[r2SCAN+rVV10 with HSE06 band edges] P-3m1 MgO2H2(0001) on R-3m RbLaO2(0001): valence offset (film less substrate) = -3.69 eV, conduction offset (film less substrate) = -1.89 eV
[r2SCAN+rVV10 with HSE06 band edges] hexagonal MoSe2(0001) on a tetragonal Ga2AsP(001) [zincblende (100)] substrate: valence offset (film less substrate) = -0.627 eV, conduction offset (film less substrate) = -0.986 eV
[r2SCAN+rVV10 with HSE06 band edges] F-43m AlP(110) on C2/c Nb2O5(100): valence offset (film less substrate) = 2.30 eV, conduction offset (film less substrate) = 0.457 eV
[r2SCAN+rVV10 with HSE06 band edges] TiO2(112) (I41/amd) on a layered perovskite Ca3Ti2O7(100) substrate: valence offset (film less substrate) = 0.591 eV, conduction offset (film less substrate) = 0.151 eV
[r2SCAN+rVV10 with HSE06 band edges] Fm-3m KF(100) on Pna21 ZnGeN2(010): valence offset (film less substrate) = -4.42 eV, conduction offset (film less substrate) = 0.719 eV
[r2SCAN+rVV10 with HSE06 band edges] cubic BaF2(111) on a zircon-type CaCrO4(100) substrate: valence offset (film less substrate) = -0.699 eV, conduction offset (film less substrate) = 4.58 eV
[r2SCAN+rVV10 with HSE06 band edges] monoclinic V2O5(001) on a hexagonal GaS(0001) substrate: valence offset (film less substrate) = -2.28 eV, conduction offset (film less substrate) = -1.73 eV
[r2SCAN+rVV10 with HSE06 band edges] Pm-3m KMgF3(100) on F-43m ZnS(110): valence offset (film less substrate) = -3.43 eV, conduction offset (film less substrate) = 2.96 eV
[r2SCAN+rVV10 with HSE06 band edges] cubic ZnSe(110) on an orthorhombic perovskite YScO3(001) substrate: valence offset (film less substrate) = 1.44 eV, conduction offset (film less substrate) = -2.52 eV
[r2SCAN+rVV10 with HSE06 band edges] cubic CsF(110) on an orthorhombic Te2SO7(010) substrate: valence offset (film less substrate) = 2.27 eV, conduction offset (film less substrate) = 4.79 eV
[r2SCAN+rVV10 with HSE06 band edges] I41/amd ZrSiO4(100) on Pm-3m Na3OCl(110): valence offset (film less substrate) = -4.04 eV, conduction offset (film less substrate) = -1.21 eV
[r2SCAN+rVV10 with HSE06 band edges] B1 MgO(100) on a tetragonal Sm2O2Te(103) substrate (remark: 4f levels left out): valence offset (film less substrate) = -2.63 eV, conduction offset (film less substrate) = 2.04 eV